Computed values

Boltzmann equation in r²SCAN+U+rVV10 predicts that vanadyl molybdate (P4/n) has a share of the lattice thermal conductivity that is tunnelling between modes in r2SCAN+U with dispersion forces at 300 K of 6.06 % and a mean relative phonon linewidth at 300 K (dispersion-corrected r2SCAN+U) of 1.8 %.